Computed values

Calculations on a surface Al atom (bonded to F and 3 N; 1.8 Å below the adsorbate-free surface's top heavy atom; Al-F 1.80 Å, Al-N 1.88 Å) beside reacted HCl (split into Cl (on Al) and H (on F)) on AlN(0001) with 0.75 F per top-layer Al atom (1.00 nm⁻² coverage) with r²SCAN ΔSCF on r²SCAN+rVV10 geometries (remark: its lab check passed, but had no case like this; the slab has an unscreened polarization field; other products may be lower) yield a final-state (screening) part of the Al 2p3/2 shift (relative to the substrate's own line) of 0.33 eV.